formula  symmetry  theory  result
Ag₂Au₄Zn₃  C2/m, No. 12  r²SCAN  theoretical band gap with spin-orbit coupling 0.00 eV
C17H14FIO2S  P-1  r2SCAN+rVV10  energy above hull 224 meV/atom; cohesive energy 4.99 eV/atom; density 1.90 g/cm³; formation energy with spin-orbit coupling -0.136 eV/atom
Ag₂AuF₈  C2/m, No. 12  r²SCAN  permittivity at 633 nm (ε1) -3.1; permittivity at 633 nm (ε2) 11
Pr6Mg23C  Fm-3m  r²SCAN  shear modulus 25.6 GPa; Young's modulus 63.9 GPa; Poisson ratio 0.25; density 3.13 g/cm³; hydrostatic bulk modulus 42.1 GPa; universal anisotropy index 0.85
RuCuSn₄  I4/mcm, No. 140  r²SCAN  unscreened plasma energy of free electrons 3.78 eV; least unscreened plasma energy over polarisations 3.55 eV; lowest plasmon 14.35 eV; sunlight absorbed by an opaque piece 45 %; daylight through a 10 nm film 14 %; width of hyperbolic range 0.00 eV
CoZnAs  P4/nmm  r²SCAN  interband ε2 (0.5 eV) 55; interband ε2 (0.75 eV) 26; interband ε2 (1 eV) 14; interband ε2 (1.25 eV) 12; interband ε2 (1.5 eV) 10; interband ε2 (2 eV) 12
Ti₆CuGa₅  Cmmm, No. 65  r²SCAN  electrons per atom (filled shells, Ti 3d) 3.0; band centre from the Fermi level (filled shells, Ti 3d) -1.56 eV; electrons per atom (filled shells, Cu 3d) 9.6; band centre from the Fermi level (filled shells, Cu 3d) -3.37 eV; electrons per atom (filled shells, Ga 4s) 1.1; band centre from the Fermi level (filled shells, Ga 4s) -6.95 eV
Zn₂TaN₃  Cmc2₁, No. 36  r²SCAN  field gradient Vzz (Zn) 4.29 ×10²¹ V/m²; field gradient's asymmetry (Zn) 0.23; quadrupole coupling size (Zn) 12.6 MHz; highest NQR line (Zn) 3.75 MHz; field gradient Vzz (Ta) -6.84 ×10²¹ V/m²; field gradient's asymmetry (Ta) 0.90
Zr₆SiBi₂  P6̄2m, No. 189  r²SCAN  bulk modulus 112 GPa
Sc₅RhGa₄  P4/mmm, No. 123  r²SCAN  volume 18 Å³/atom
Ti3CS  Cmcm  r²SCAN  states at the Fermi level per eV per atom of its element (Ti 3d) 0.62; states at the Fermi level per eV per atom of its element (C 2p) 0.071; states at the Fermi level per eV per atom of its element (S 3p) 0.065
Rb₂HgNp₃O₁₂  C2/m, No. 12  r2SCAN shifted to the HSE06 gap  refractive index at long wavelengths 2.05; electronic permittivity 4.18; refractive index at 589 nm 2.13; birefringence at long wavelengths 0.092; birefringence at 589 nm 0.142; onset of direct absorption at 1 per μm 3.32 eV